Calculated properties

At the r2SCAN+D3(BJ)-ATM level, a cesium-for-barium substitution in BaCdP2O7 (barium cadmium pyrophosphate) [No. 2] (1 in 4) shows a total spin magnetic moment of the cell of 1 μB and a highest spin moment of any atom of 0.188 μB.
At the r2SCAN meta-GGA level, a mercury-for-aluminum substitution (site 4 of 5) in InAl5As4Sb2 [No. 156] (1 in 20) (remark: doubtful: the moment doesn't fit the electron count, so bands are partly filled on this k-mesh) shows a total spin magnetic moment of the cell of 0.556 μB and a highest spin moment of any atom of 0.050 μB.
According to PBEsol+D3(BJ), neutral aluminum on the arsenic site in GaAl3P2As2 [No. 115] (32-atom cell) (remark: doubtful: the moment doesn't fit the electron count, so bands are partly filled on this k-mesh) has a total spin magnetic moment of the cell of 0.578 μB and a highest spin moment of any atom of 0.186 μB.
At the r2SCAN meta-GGA level, an arsenic-for-tellurium substitution in Cd4MnSe4Te [No. 82] (1 in 4) shows a total spin magnetic moment of the cell of 19 μB and a highest spin moment of any atom of 4.397 μB.
According to PBEsol+SOC, Li substituting for In in corundum-type In2O3 [R-3c] (25% Li) has a total spin magnetic moment of the cell of 1.999 μB, a highest spin moment of any atom of 0.328 μB and a maximum absolute m_orb over all atomic sites of 0.003 μB.
At the DFT (PBEsol) level, a neutral zinc vacancy in LiNbO3-type ZnPbO3 (40-atom cell) shows a total spin magnetic moment of the cell of 2 μB and a highest spin moment of any atom of 0.147 μB.
According to rev-vdW-DF2, Co substituting for Sb (site 1 of 3) in SbTe [P-3m1] (1 in 18) (remark: doubtful) has a total spin magnetic moment of the cell of 0.223 μB and a highest spin moment of any atom of 0.156 μB.
At the TASK level, a cobalt-for-boron substitution in BN (boron nitride) [No. 216] (3.7% Co) shows a total spin magnetic moment of the cell of 2.014 μB and a highest spin moment of any atom of 1.629 μB.
According to DFT (PBEsol), Co substituting for V in Zn3V2O8 [Cmce] (1 in 4) has a total spin magnetic moment of the cell of 4 μB and a highest spin moment of any atom of 2.268 μB.
According to MS0, a neutral aluminum vacancy in BeGaAlSe4 [No. 82] (56-atom cell) has a total spin magnetic moment of the cell of 2.999 μB and a highest spin moment of any atom of 0.382 μB.
At the r2SCAN meta-GGA level, a neutral antimony vacancy in CsLi2Sb [No. 59] (32-atom cell) shows a total spin magnetic moment of the cell of 1 μB and a highest spin moment of any atom of 0.035 μB.
According to AM05, neutral selenium on the gold site in K3AuSe2 [No. 167] (24-atom cell) has a total spin magnetic moment of the cell of 1.001 μB and a highest spin moment of any atom of 0.204 μB.
At the DFT (PBEsol) level, a phosphorus-for-oxygen substitution (4-fold site) in orthorhombic calcium metagermanate perovskite (1 in 24) shows a total spin magnetic moment of the cell of 1 μB and a highest spin moment of any atom of 0.392 μB.
According to r2SCAN meta-GGA, a neutral cesium vacancy (next to 6 Bi, 2 Cs and 6 Rb) in Cs3Rb2AuBi2 [No. 166] (32-atom cell) has a total spin magnetic moment of the cell of 1 μB and a highest spin moment of any atom of 0.045 μB.
At the r2SCAN meta-GGA level, an aluminum-for-iron substitution in β-FeB4O7 (1 in 4) shows a total spin magnetic moment of the cell of 11 μB.
According to r2SCAN meta-GGA, an arsenic-for-sulfur substitution (site 4 of 4) in Y2MnS4 [No. 36] (1 in 16) (remark: not the ground state) has a total spin magnetic moment of the cell of 19 μB and a highest spin moment of any atom of 4.472 μB.
According to HSEsol, a neutral iron vacancy in Cu2FeSnS4 (CFTS) [No. 111] (32-atom cell) has a total spin magnetic moment of the cell of 5.525 μB and a highest spin moment of any atom of 3.782 μB.
At the r2SCAN meta-GGA level, a gadolinium-for-yttrium substitution in fergusonite yttrium niobate [No. 15] (1 in 4) shows a total spin magnetic moment of the cell of 7 μB and a highest spin moment of any atom of 6.751 μB.
According to r2SCAN meta-GGA, a sulfur-for-arsenic substitution (next to 1 Al and 3 Ga) in GaAl5As3Sb3 [No. 156] (1 in 12) (remark: doubtful: the moment doesn't fit the electron count, so bands are partly filled on this k-mesh) has a total spin magnetic moment of the cell of 0.770 μB and a highest spin moment of any atom of 0.084 μB.
At the DFT (PBEsol) level, a sulfur-for-chlorine substitution in Sb4O5Cl2 [No. 14] (1 in 8) shows a total spin magnetic moment of the cell of 1 μB and a highest spin moment of any atom of 0.325 μB.
According to r2SCAN+rVV10, an iron-for-manganese substitution in a sheet of MnS2 (manganese disulfide) (8.33% Fe) (remark: doubtful: the moment doesn't fit the electron count, so bands are partly filled on this k-mesh) has a total spin magnetic moment of the cell of 34.56 μB and a highest spin moment of any atom of 3.084 μB.
According to SOGGA, a neutral cobalt vacancy in CoPt6Ni5 [No. 123] (48-atom cell) (remark: doubtful) has a total spin magnetic moment of the cell of 28.71 μB.
According to DFT (PBEsol), a neutral indium vacancy (next to 1 In, 2 S and 1 Se) in In3GaSeS3 [No. 6] (32-atom cell) (remark: doubtful: it relaxed to a cell whose proportions differ from the given one's by over 8%) has a total spin magnetic moment of the cell of 0.231 μB and a highest spin moment of any atom of 0.063 μB.
According to AM05, a neutral hydrogen vacancy (10-fold site) in NaCaLuH6 [No. 174] (27-atom cell) has a total spin magnetic moment of the cell of 1 μB and a highest spin moment of any atom of 0.133 μB.
According to PBEsol+SOC, Br substituting for Se in Cs2NbSeCl5 [I4mm] (1 in 4) has a total spin magnetic moment of the cell of 0.999 μB, a highest spin moment of any atom of 0.663 μB and a maximum absolute m_orb over all atomic sites of 0.447 μB.
According to r2SCAN meta-GGA, a manganese-for-silicon substitution (site 1 of 7) in 21R-silicon carbide [No. 160] (14.3% Mn) has a total spin magnetic moment of the cell of 2.951 μB and a highest spin moment of any atom of 2.751 μB.
According to SOGGA, a fluorine-for-oxygen substitution (site 1 of 3) in Li3MnO4 (lithium manganate(V)) [No. 31] (6.25% F) has a total spin magnetic moment of the cell of 8.997 μB and a highest spin moment of any atom of 2.553 μB.
According to TM, a bromine-for-selenium substitution in CuAlSnSe4 [No. 82] (1 in 20) has a total spin magnetic moment of the cell of 1 μB and a highest spin moment of any atom of 0.217 μB.
According to MVS, a tin-for-bismuth substitution (site 3 of 4) in BiBr (bismuth monobromide) [No. 2] (1 in 16) has a total spin magnetic moment of the cell of 0.969 μB and a highest spin moment of any atom of 0.244 μB.
According to PBEsol+SOC, neutral astatine on the zinc site in ZnAt2 [No. 122] (30-atom cell) (remark: doubtful) has a total spin magnetic moment of the cell of 0.470 μB, a highest spin moment of any atom of 0.167 μB and a maximum absolute m_orb over all atomic sites of 0.122 μB.
At the rMS-RPBEl level, a palladium-for-nickel substitution (site 1 of 2) in kagome-staircase nickel orthovanadate (1 in 6) (remark: doubtful: the run may have ended in a false, metastable or unconverged electronic or spin state) shows a total spin magnetic moment of the cell of 10 μB.
At the EV93 level, Bi substituting for Ca in CaAl2O4 [P21/m] (1 in 4) shows a total spin magnetic moment of the cell of 0.996 μB and a highest spin moment of any atom of 0.383 μB.